Task: estimate the rigid-ion Morse (force field) result for tetragonal strontium titanium oxide (biaxial ε∥ = +0.75%, (001) plane) (remark: doubtful: this method may have relaxed the cell to another structure than the given one).
Answer: min. optical phonon freq. at Γ (imag. as negative) 165.7 cm^-1

Task: estimate the PBEsol result for Hg6S5Se [P-4m2].
Answer: min. optical phonon freq. at Γ (imag. as negative) 18.20 cm^-1

Task: estimate the PW91 result for InCu3O2 [R-3m] (biaxial ε∥ = +2.4%, (0001) plane).
Answer: min. optical phonon freq. at Γ (imag. as negative) 71.65 cm^-1

Task: estimate the rVV10 result for SnCdSeTe [R3m].
Answer: min. optical phonon freq. at Γ (imag. as negative) 46.16 cm^-1

Q: What does PBEsol give for zinc germanium dinitride (ZnGeN2) [R3m] (at p = 7.5 GPa)?
A: The min. optical phonon freq. at Γ (imag. as negative) is 115.0 cm^-1.

Task: estimate the PBE result for InAlSb2 [P-4m2].
Answer: min. optical phonon freq. at Γ (imag. as negative) 51.30 cm^-1

Task: estimate the Vashishta (force field) result for 3C-carborundum (-1.5% strain applied along the [110] axis).
Answer: min. optical phonon freq. at Γ (imag. as negative) 896.3 cm^-1

Task: estimate the PBEsol result for MgZnO2 [R-3m] (+1% strain applied along the [1-100] axis).
Answer: min. optical phonon freq. at Γ (imag. as negative) 157.1 cm^-1

Task: estimate the PBEsol result for grattarolaite (Fe3PO7) (remark: not the ground state; doubtful).
Answer: min. optical phonon freq. at Γ (imag. as negative) 50.63 cm^-1

Q: What does r²SCAN give for PbGe7 [Pmm2]?
A: The min. optical phonon freq. at Γ (imag. as negative) is 42.95 cm^-1.

Q: What does r2SCAN+D3(BJ) give for Sc2InN3 [P-3m1] (+1% biaxial strain in the (0001) plane)?
A: The min. optical phonon freq. at Γ (imag. as negative) is 124.2 cm^-1 and the mean electronic dielectric constant ε∞ is 8.393.

Q: What does SevenNet-l3i5 (machine-learned potential) give for Ba2ZrNbO6 [P4/mmm]?
A: The min. optical phonon freq. at Γ (imag. as negative) is 72.95 cm^-1.

Q: What does vdW-DF-cx give for CdI2-type cobalt(IV) oxide?
A: The min. optical phonon freq. at Γ (imag. as negative) is 457.7 cm^-1.

Q: What does PBEsol give for HfAu2 [I4/mmm] (at p = 8 GPa)?
A: The min. optical phonon freq. at Γ (imag. as negative) is 112.0 cm^-1.

Q: What does optB88-vdW give for In2GaSb3 [Imm2]?
A: The min. optical phonon freq. at Γ (imag. as negative) is 31.35 cm^-1.

Q: What does PBE give for In3PSb2 [I-4m2] (biaxial ε∥ = +1.5%, (001) plane)?
A: The min. optical phonon freq. at Γ (imag. as negative) is 36.52 cm^-1.